With DFT (r2SCAN), we obtain for CdAuSb (F-43m, no. 216) a wavelength (dip in reflectance) of 680 nm and a reflectance (dip in reflectance) of 48 %. With DFT (r2SCAN), we obtain for Ta₃HfC₄ (Pm-3m, no. 221) a wavelength (dip in reflectance) of 450 nm and a reflectance (dip in reflectance) of 26 %. With DFT (r2SCAN), we obtain for Ni₆TaTi (P-6m2, no. 187) a wavelength (dip in reflectance) of 700 nm and a reflectance (dip in reflectance) of 58 %. With r2SCAN+rVV10, we obtain for BiIn2SbTe4 (P2/m) a wavelength (dip in reflectance) of 570 nm and a reflectance (dip in reflectance) of 62 %. Calculations on W₂La₃N₆ (I4/mmm, no. 139) with DFT (r2SCAN) yield a wavelength (dip in reflectance) of 670 nm and a reflectance (dip in reflectance) of 14 %. With DFT (r2SCAN), we obtain for Ga₄CuRh₃La₂ (P-4m2, no. 115) a wavelength (dip in reflectance) of 640 nm and a reflectance (dip in reflectance) of 55 %. With DFT (r2SCAN), we obtain for SrCaMgAg (F-43m) a wavelength (dip in reflectance) of 510 nm and a reflectance (dip in reflectance) of 46 %. With r2SCAN+rVV10, we obtain for PtY₆As₂Te₃ (C2/m, no. 12) a wavelength (dip in reflectance) of 750 nm and a reflectance (dip in reflectance) of 22 %. Calculations on YbOs2Al10 (Cmcm) with DFT (r2SCAN) yield a wavelength (dip in reflectance) of 740 nm and a reflectance (dip in reflectance) of 51 %. Calculations on ScAgAu2 (Pmmn) with DFT (r2SCAN) yield a wavelength (dip in reflectance) of 400 nm and a reflectance (dip in reflectance) of 31 %. Calculations on Hf3RhIr2 (P4/mmm) with DFT (r2SCAN) yield a wavelength (dip in reflectance) of 490 nm and a reflectance (dip in reflectance) of 31 %. With DFT (r2SCAN), we obtain for dhcp Gd (P63/mmc) a wavelength (dip in reflectance) of 460 nm and a reflectance (dip in reflectance) of 47 %.